1. rhombohedral HfZnO3 in R-3: HSE06+BSE refractive index at 589 nm with excitons 2.171
2. tetragonal hafnium dioxide, +3% shear strain between [001] and [110]: HSE06+BSE refractive index at 589 nm with excitons 2.248 [experiment: unstrained HfO2 (phase not stated): refractive index 1.95 (infrared)]
3. orthorhombic perovskite calcium zirconium oxide: G0W0+BSE refractive index at 589 nm with excitons 2.084 [experiment: refractive index 2.06 (orthorhombic perovskite, at 589 nm, greatest principal value)]
4. tetragonal AlKSe2 in I-42d, at 8 GPa: G0W0+BSE refractive index at 589 nm with excitons 2.391
5. rhombohedral ordered Ba0.5Sr0.5ZrO3 in R3m, at 10 GPa: HSE06+BSE refractive index at 589 nm with excitons 2.203
6. hexagonal ScB2N3 in P63/m: G0W0+BSE refractive index at 589 nm with excitons 2.777
7. gamma-trisilicon tetranitride, +1.6% uniaxial strain along [110]: HSE06+BSE refractive index at 589 nm with excitons 2.272 [experiment: unstrained Si3N4 (amorphous): refractive index 2.05 (infrared)]
8. rhombohedral PbPtH6 in R-3m: HSE06+BSE refractive index at 589 nm with excitons 3.001
9. rhombohedral SnAl2BaO6 in R-3, on the lattice of BaAl2PbO6: HSE06+BSE refractive index at 589 nm with excitons 1.865
10. K2NiF4-type C2S in I4/mmm, at 4 GPa: HSE06+BSE refractive index at 589 nm with excitons 1.963 [experiment: Ca2SiO4 (larnite) at ambient pressure: refractive index 1.715 (at 589 nm, single tabulated value)]
11. hexagonal LaKO2 in P63/mmc, on the lattice of KYO2: G0W0+BSE refractive index at 589 nm with excitons 2.033
12. orthorhombic AuC2N3 in Cmcm: HSE06+BSE refractive index at 589 nm with excitons 2.551